Simulation summary

reaction Mo(CH2CHCH2)Cp(CO)* → Mo(CH2CHCH2)(CO)* + (Cp)* on Mo(321) by harmonic transition-state theory on optB88-vdW//rev-vdW-DF2 (remark: the same calculation in rev-vdW-DF2 missed its lab check on barriers; the saddle is mainly another motion than the bond's breaking) -> log10 of the forward rate constant in s⁻¹ (200 °C) 10.9, log10 of the forward rate constant in s⁻¹ (300 °C) 11.2, log10 of the forward rate constant in s⁻¹ (400 °C) 11.5, log10 of the backward rate constant in s⁻¹ (300 °C, per site at unit coverages) 4.0
Ru(CH₃)F₄(ads) → RuF₄(ads) + CH₃(ads) on Ru(0001) by harmonic transition-state theory on r2SCAN+rVV10//rev-vdW-DF2 (remark: the same calculation in rev-vdW-DF2 missed its lab check on barriers; further bonds break past the saddle) -> log10 of the forward rate constant in s⁻¹ (200 °C) 10.6, log10 of the forward rate constant in s⁻¹ (300 °C) 10.9, log10 of the forward rate constant in s⁻¹ (400 °C) 11.2, log10 of the backward rate constant in s⁻¹ (300 °C, per site at unit coverages) 5.8